Task: estimate the DFT (PBEsol) result for tetragonal RhCoAl2 (P4/mmm, no. 123).
Answer: V/N 12.3 Å³/atom

Task: estimate the r2SCAN+SOC result for Cs2SnCl3Br (I4mm) (remark: doubtful: it includes the strain energy of another functional's geometry).
Answer: formation energy per atom -1.78 eV per atom

Q: What does HSE06 hybrid DFT give for tetragonal Ti2Al3(100) surface (I4/mmm, no. 139) (4.2 Å thick)?
A: The calculated band gap is 0.00 eV.

Task: estimate the HSE06 hybrid DFT result for an Au-for-Mn substitution in rhombohedral Na2PbMnCl6 (R3, no. 146) (site fraction 1/4).
Answer: net spin magnetization integrated over the cell 16 μB and highest spin magnetic moment among all atomic sites 4.630 μB

Task: estimate the HSE06 hybrid DFT result for orthorhombic FrAgS (Cmcm, no. 63).
Answer: calculated width of the largest electronic gap close to E_F 2.660 eV and calculated electronic gap between occupied and empty levels 2.660 eV

Q: What does DFT-LDA give for a sheet of InCrS3 (Cmc21) (2 layers)?
A: The magnetization M is 0.60 μB/atom.

Task: estimate the rev-vdW-DF2 result for a 2D sheet of monoclinic ZrVS2Se2 (P2/m, no. 10) (1-layer slab).
Answer: formation energy per atom -1.04 eV per atom

Q: What does r2SCAN+rVV10 give for a Li-for-Zn substitution in rhombohedral YSc2Pd4Zn (R-3m, no. 166) (site fraction 1/4)?
A: The near-Fermi-level density of states (DOS, window half-width ≈ 0.4 eV) is 0.572 states/eV per atom.

Q: What does r2SCAN meta-GGA give for Hf substituting for Ta in LiCu2TaSe4 (P-42m) (1 in 4)?
A: The a-axis lattice constant is 5.673 Å, the c-axis length is 6.280 Å, the ⟨d_NN⟩ (dopant site, 4-fold coordination) is 2.499 Å and the ΔV_atom/V_atom is 0.878 %.

Task: estimate the DFT (PBEsol) result for the (100) surface of Th2NSbO (I-4m2) (6.0 Å film).
Answer: calculated band gap 0.00 eV

Task: estimate the r2SCAN meta-GGA result for a neutral Al-site vacancy (site 1 of 3) in triclinic ordered In0.25Ga0.375Al0.375Sb (P1, no. 1) (32-site supercell).
Answer: avg. 1NN radial relaxation around the defect (+ outward, − inward) -0.252 Å and largest host-atom relaxation distance 0.500 Å

Task: estimate the r2SCAN0 result for monoclinic MgV2P2O10 (C2/m, no. 12).
Answer: calculated electronic gap between occupied and empty levels 4.835 eV and highest spin magnetic moment among all atomic sites 1.065 μB

Task: estimate the r2SCAN meta-GGA result for MnIrCoPb (Imm2).
Answer: near-Fermi-level density of states (DOS, window half-width ≈ 0.4 eV) 0.388 states/eV per atom, spin polarisation near the Fermi level 15.42 %, Hill shear modulus 50.34 GPa, Young's modulus (Voigt–Reuss–Hill average) 136.4 GPa, highest spin magnetic moment among all atomic sites 3.839 μB and Hill-averaged Poisson ratio 0.355

Task: estimate the mBEEF result for an Y-for-Sr substitution in cubic SrPdAg4 (F-43m, no. 216) (site fraction 1/4) (remark: doubtful: the average over energy may be far from the value at the Fermi level itself, and can even change the other way).
Answer: near-Fermi-level density of states (DOS, window half-width ≈ 0.4 eV) 0.318 states/eV per atom

Task: estimate the r2SCAN+rVV10 result for a sheet of Pb2GeBr6 (P-31m) (1 layer).
Answer: calculated E_g (direct) 2.891 eV

Task: estimate the rVV10 result for a 2D sheet of rhombohedral Bi2Te3 (bismuth telluride) (R3m, no. 160) (3-layer slab).
Answer: hole effective mass m_h* harmonically averaged over directions 0.298 m_0

Task: estimate the HSE06 hybrid DFT result for monoclinic ordered K0.5Na0.5TlO(010) surface (Cm, no. 8) (3.5 Å thick).
Answer: electron affinity 1.25 eV

Task: estimate the r2SCAN meta-GGA result for Mg substituting for Cu (next to 3 Ga and 6 La) in LaCuGa (P31m) (1 in 18).
Answer: substitutional energy 0.91 eV

Q: What does PET-OMAD-S (machine-learned potential) give for a neutral P vacancy (site 3 of 3) in GaAl5P3As3 (Pmm2) (24-atom cell, from the pure elements)?
A: The defect formation energy is 3.09 eV.

Task: estimate the MS-PBEl result for tetragonal Zr2TiCu(110) surface (P4/mmm, no. 123) (8.7 Å thick) (remark: doubtful: it includes the strain energy of another functional's geometry).
Answer: E_surf 1.69 J m⁻²

Q: What does vdW-DF2 give for an In-for-Cd substitution in rhombohedral ordered Cd0.4Zn0.6O (R-3m, no. 166) (site fraction 1/8) (remark: doubtful: it includes the strain energy of another functional's geometry)?
A: The substitutional energy is -0.44 eV.

Task: estimate the DFT (PBEsol) result for a neutral Sc vacancy in ScNi2Zn (P4/mmm) (32-atom cell, from the pure elements).
Answer: defect formation energy 3.40 eV

Q: What does r2SCAN meta-GGA give for a P-for-S substitution (site 1 of 3) in a sheet of ordered InGaS1.5Te1.5 (site fraction 1/6) (remark: doubtful)?
A: The electron work function is 5.86 eV.

Task: estimate the PBEsol+U result for trigonal Pu2O2S (plutonium(III) oxysulfide) (P-3m1, no. 164).
Answer: magnetization M 2.00 μB/atom

Task: estimate the DFT (PBEsol) result for a Sn-for-As substitution in rhombohedral Na4CdAs2 (R-3m, no. 166) (site fraction 1/14).
Answer: net spin magnetization integrated over the cell 1 μB and highest spin magnetic moment among all atomic sites 0.121 μB

Q: What does mTASK give for a 2D sheet of monoclinic SiSSe (P2_1/c, no. 14) (2-layer slab)?
A: The electron affinity is 2.17 eV.

Task: estimate the r2SCAN+SOC result for a neutral In vacancy (site 1 of 2) in CaIn6Sn (P4/mmm) (32-atom cell, from the pure elements) (remark: doubtful: it includes the strain energy of another functional's geometry).
Answer: defect formation energy 0.49 eV

Task: estimate the r2SCAN meta-GGA result for a neutral As-on-P antisite (next to 3 Al and 1 In) in InAl2P2As (Cm) (36-atom cell).
Answer: avg. 1NN radial relaxation around the defect (+ outward, − inward) 0.058 Å and largest host-atom relaxation distance 0.060 Å

Task: estimate the HSE12s result for tetragonal InSb2O4Br (P4/mmm, no. 123).
Answer: calculated width of the largest electronic gap close to E_F 1.893 eV and calculated electronic gap between occupied and empty levels 1.893 eV

Q: What does r2SCAN meta-GGA give for the (11-20) surface of Pt2Zn4AlSi (P-6m2) (4.2 Å film)?
A: The E_surf is 1.32 J m⁻².

Task: estimate the HSE12 result for trigonal Au6GeBi2(0001) surface (P-3m1, no. 164) (12.3 Å thick).
Answer: calculated band gap 0.00 eV

Q: What does DFT-LDA give for trigonal ordered Sc0.25In0.25Al0.5N(11-20) surface (P3m1, no. 156) (6.6 Å thick) (remark: doubtful: it includes the strain energy of another functional's geometry)?
A: The E_surf is 1.64 J m⁻².